* trinickel aluminide (Ni3Al) in Pm-3m, S trapped at a vacancy of Al, S neighboring 12 Ni, incl. Al vacancy formation, μ_S from S2(g), μ_Al from pure Al: r2SCAN (remark: not checked against measurements; run without spin, though r2SCAN would give the crystal moments) solution energy E_sol excluding zero-point energy 1.52 eV, E_sol (with ZPE) 1.53 eV
* Ag interstitial in a-Al2O3, charge +2, Fermi level at the gap centre, ⟨lowest-energy site⟩ averaged over the simulation cells: r2SCAN (remark: not checked against measurements; a learned potential made the glass; the glass settled further in some cells) solution energy relative to bulk Ag 3.72 eV, solution energy with a gas-phase Ag atom as reference 0.84 eV
* extra Sn atom in organosilicate glass (SiCOH) with one methyl group to three Si, charge +2, Fermi level at the gap centre, ⟨lowest-energy site⟩ averaged over the simulation cells: PBEsol on r2SCAN geometries (remark: not checked against measurements; the glass is a bond-switching model) solution energy relative to bulk Sn 3.41 eV, solution energy with a gas-phase Sn atom as reference -0.16 eV
* dinickel silicide (Ni2Si) in Pnma, Si-site Os, chemical potentials bounded by the elemental phases or spontaneous vacancy formation, competing compounds not considered: PBEsol on r2SCAN geometries (remark: not checked against measurements) Os impurity formation energy in the Ni-rich limit, referenced to bulk Os 1.84 eV, Os impurity formation energy in the Si-rich limit, referenced to bulk Os 3.72 eV